DFT results

formula	symmetry	system	method	result
Sc$_2$N	Fd$\bar{3}$m, cubic	spin-orbit: if heavy	r²SCAN	line resistivity at 8 nm linewidth and 300 K (square cross-section, r2SCAN with any spin-orbit coupling correction) 52.5 μΩ-cm
PtNi$_{15}$Ge$_4$	P4/mmm, tetragonal	-	r²SCAN	shear modulus of elasticity 87 GPa; tensile modulus 230 GPa
WZrLi$_2$O$_6$	R3, rhombohedral	-	r²SCAN	piezoelectric d coefficient for hydrostatic loading 3.9 pC/N; minimum principal strain per unit electric field along the polar axis -0.6 pC/N; max. piezoelectric shear coefficient d$_{shear}$ 34.5 pC/N; highest piezoelectric coupling k² for thickness-shear vibration 23.3 %
LaPdCd	P-62m	-	r²SCAN	shear modulus of elasticity 24 GPa; tensile modulus 66 GPa
ZnRbI$_3$	Cmc2$_1$, orthorhombic	-	r2SCAN+rVV10	magnetic moment 0.00 μ_B/atom
AlMo$_2$C MAX phase	-	-	anisotropic Eliashberg theory in r2SCAN	T$_c$ (anisotropic Eliashberg, r2SCAN, any SOC correction included) 0.4 K
Ga$_3$SiCN$_3$(013) slab	Pm, monoclinic	-	r²SCAN	surface energy γ 2.19 J m-2
SnCdLi$_2$Se$_4$(010) slab	Pmn2$_1$, orthorhombic	-	r2SCAN+rVV10	ionisation energy 6.01 eV